Within AM05, Li2TlPO4 (space group I-42m) (remark: doubtful) is found to have a directional harmonic mean hole mass ⟨1/m_h*⟩⁻¹ of 0.885 mₑ.
monoclinic CsKScBiTe4 (space group P2/m, No. 10) was studied in HSE06, where its directional harmonic mean hole mass ⟨1/m_h*⟩⁻¹ equals 0.762 mₑ and its energy of mixing ΔE_mix (reference states: K2ScBiTe4 and Cs2ScBiTe4, both in space group P2/m) equals 1.443 meV atom⁻¹.